DFT results

At the PBE0-D3(BJ)//ωB97X-D3(BJ) level, an intermediate of the gas-phase reaction SiCl(CH3)3 + Si(NH2)4 → Si(CH3)3(NH2) + SiCl(NH2)3 (singlet, whose only reacting bonds are the old Si-N and the new Si-N; second reactant: a molecular model of an amino group; surface modeled: silicon nitride) (remark: not checked against measurements) shows an enthalpy relative to the separated reactants at 298 K of 0.8 kJ/mol.
At the ωB97M-V//ωB97X-D3(BJ) level, an intermediate of the gas-phase ligand exchange Ni(CH2CHCH2)Cp + AlH3 → NiH(CH2CHCH2) + AlH2Cp (singlet, with both the reactant and the product bonds) (remark: not checked against measurements) shows an enthalpy relative to the separated reactants at 298 K of -80.2 kJ/mol.
At the PW6B95-D3(BJ)//ωB97X-D3(BJ) level, the reactant complex of the gas-phase oxidative addition Ir(acac)(CO) + SiH2Cl2 → Ir(SiH2Cl)(acac)Cl(CO) (singlet; acac: acetylacetonate) (remark: not checked against measurements) shows an enthalpy relative to the separated reactants at 298 K of -104.9 kJ/mol.
At the ωB97M-V//ωB97X-D3(BJ) level, an intermediate of the gas-phase ligand exchange Cu(Me-amd) + SiH3N(CH3)2 → Cu(N(CH3)2) + SiH3N(C(CH3)(NCH3))(CH3) (singlet, with both the old and the new bonds; Me-amd: N,N'-dimethylacetamidinate) (remark: not checked against measurements) shows an enthalpy relative to the separated reactants at 298 K of -103.4 kJ/mol.